Simulation summary

formula & symmetry & system & experiment & method & theoretical electronic band gap [eV] \\
\hline
ordered Hg$_{0.5}$Zn$_{0.5}$S & Pna2$_{1}$ & (001) in-plane biaxial strain of +2% & - & DD-r2SCANH & 1.93 \\
CsCaCuSe$_{2}$ (cesium calcium copper selenide) & Cmme & - & - & hybrid DFT (HSE06) & 3.22 \\
Be$_{3}$ZnTe$_{4}$ (beryllium zinc telluride) & P$\bar{4}$3m & - & - & hybrid DFT (HSE06) & 2.72 \\
3R-molybdenum(IV) telluride & - & - & MoTe2 (2H, P63/mmc): band gap = 1.0 eV & GW (G0W0@r2SCAN) & 1.07 \\
Ag$_{3}$SO$_{4}$F & P$\bar{4}$3m & under 16 GPa pressure & - & PBEsol+D3(BJ) & 0.49 \\
Ge5Si3 & Cm & - & - & hybrid DFT (HSE06) & 1.07 \\
EuPtSn$_{2}$Si (europium platinum tin silicide) & I4mm & - & - & hybrid DFT (HSE06) & 0.00 \\
Cs$_{2}$NaAlF$_{6}$ (cesium sodium aluminum fluoride) & Fm$\bar{3}$m & - & - & hybrid DFT (HSE06) & 9.20 \\
Si2Se3S & P21 & - & - & HSE06+D3 & 3.48 \\
GaSe & C2/m & on the lattice of GaTe & unstrained GaSe (ε, P-6m2): band gap = 1.97 eV (single crystal, indirect, optical absorption) & DFT-LDA & 0.41 \\
MgCd2ZnSe4 & Pm & at 1 GPa & - & DD-RSH-CAM & 2.68 \\
MgZnO2 & C2/m & -2% uniaxial strain along [010] & Mg0.5Zn0.5O (alloy): band gap = 4.5 eV (film) & AM05+U & 2.90 \\
intermetallic TiPdRhGa & I$\bar{4}$m2 & - & - & hybrid DFT (HSE06) & 0.00 \\
CsScTe$_{2}$ (cesium scandium telluride) & R3m & - & - & M05 & 2.49 \\
BaZrP2O8 & P-3m1 & - & - & r2SCANh+SOC & 5.47 \\
LiBSe2 & I-42d & - & - & RS-DDH & 3.07 \\